- Ga6Te3SeS2, neutral S-site vacancy in a sheet, relative to the pure elements, supercell of 36 atoms: PW91 (remark: doubtful: it includes the strain energy of another functional's geometry) formation enthalpy 3.1 eV
- Hf2SSeTe2 (Cm), neutral Se vacancy (site 1 of 2), 24-atom cell, from the pure elements: PET-MAD-S 1.6 (machine-learned potential) (remark: doubtful: it includes the strain energy of another functional's geometry) formation enthalpy 4.2 eV
- TiAlO3 (R-3): PBE a-axis lattice constant 4.934 Å, unit-cell parameter c 13.88 Å
- CaBe2As2 (P-3m1), (11-20) surface plane, t_film = 9.5 Å: HSE06 CBM depth below vacuum 2.7 eV
- Bi2Sb2S3Te3 (Cm), (010) surface plane, t_film = 6.2 Å: PBEsol (remark: doubtful: the cell's symmetry or starting geometry may have kept it from a lower structure) mean distance to the closest neighbouring atom 2.645 Å, height difference between the highest and lowest nuclei in the film 6.177 Å, separation of the closest pair of atoms 2.325 Å
- LaCu2 (P6/mmm), (11-20) surface plane, t_film = 6.4 Å: PBEsol mean distance to the closest neighbouring atom 2.614 Å, height difference between the highest and lowest nuclei in the film 4.128 Å, separation of the closest pair of atoms 2.411 Å
- BaCdPF (P4/nmm), (100) surface plane, t_film = 6.6 Å: r2SCAN+D3(BJ) surface energy γ 0.9 J/m²
- molybdenum monophosphide (MoP) (P6_3/mmc), (10-10) surface plane, t_film = 11.1 Å: PBEsol work function φ 4.8 eV
- HfTaSe4 (P2/m), atomically thin sheet, 2 ML: PBE+D3(BJ) cleaving energy 0.6 J/m²
- TaNbAl6 (C2/m), (010) surface plane, t_film = 3.9 Å: PBE mean distance to the closest neighbouring atom 2.657 Å, height difference between the highest and lowest nuclei in the film 2.046 Å, separation of the closest pair of atoms 2.643 Å
- Al3As2Sb (I-4m2), (100) surface, 6.3 Å film: rSCAN CBM depth below vacuum 5.1 eV
- SrAl2Si2 (P-3m1), (11-20) surface plane, t_film = 6.3 Å: PBEsol surface energy γ 0.9 J/m²
- cubic Ag2O (Pn-3m), (111) surface, 8.1 Å film: BLYP (remark: doubtful: it includes the strain energy of another functional's geometry) surface energy γ 0.3 J/m²
- gallium monosulfide (GaS), As substituting for S in a sheet, 1 out of 18: PBEsol IP 5.9 eV
- wurtzite indium(III) antimonide (P6_3mc), (11-20) surface plane, t_film = 9.2 Å: r2SCAN+D3(BJ) (remark: doubtful: it includes the strain energy of another functional's geometry) surface energy γ 0.5 J/m²
- NbSi3C4 (P3m1), Ga substituting for Si (site 2 of 3), 1 out of 12: r²SCAN (remark: doubtful: the average over energy may be far from the value at the Fermi level itself, and can even change the other way) density of states within about 0.4 eV of the Fermi energy 0.226 states/eV per atom
- vacancy-ordered double perovskite cesium hexachlorotungstate(IV) (Fm-3m), Se substituting for Cl, 1 out of 24: PBEsol a-axis lattice constant 10.16 Å, mean dopant–nearest-neighbour distance 2.295 Å, per-atom volume change ΔV/V_0 0.767 %
- α-caesium chloride (Pm-3m): PBE average high-frequency dielectric constant 2.921, zero-frequency electronic refractive index (directional average) 1.709, n_e − n_o 0.000; vs measured: electronic permittivity 2.62 (square of refractive index), refractive index 1.712 (at 300 nm)
- ZrTa2Mo3C6 (P2/m): WC density of states within about 0.4 eV of the Fermi energy 0.412 states/eV per atom
- Fe2P-type dinickel phosphide, (10-10) surface plane, t_film = 20.1 Å: PBEsol density of states within about 0.2 eV of the Fermi energy 0.590 states/eV per atom
- Ni3SnO4, atomically thin sheet: PET-OMat-S (machine-learned potential) (remark: doubtful: the cell and its end members may not have kept one structure) alloy formation energy referenced to the corresponding SnO and NiO sheets 0.422 meV atom⁻¹
- MgZn3O4 (Pm-3m): r²SCAN cell volume per atom 10 A^3/atom
- Mg2CdZnO4 (P3m1), neutral Cd-site vacancy, 32 atoms per supercell: LDA mean radial displacement of the defect's first coordination shell (positive outward) 0.060 Å, maximum displacement of a host atom from its unrelaxed position 0.249 Å
- Ti2CuAl (P4/mmm), neutral Cu-site vacancy, 32 atoms per supercell: PBEsol mean radial displacement of the defect's first coordination shell (positive outward) 0.006 Å, maximum displacement of a host atom from its unrelaxed position 0.083 Å